Calculations on the band of the bend of OH bonded to Si (mixed with the motion of the slab's own bonds; Si-O stretch of OH bonded to Si; 2 modes per cell) at the reacting site before the step O-H* + Hf(NEtMe)4 → O-Hf(NEtMe)3* + HNEtMe on low-cristobalite SiO2(101) (single-silanol coverage: 4.9 nm⁻²) (lateral cell size 1.6 nm²) with r2SCAN+rVV10 yield a relative contribution of the named vibration to the band of 54 %.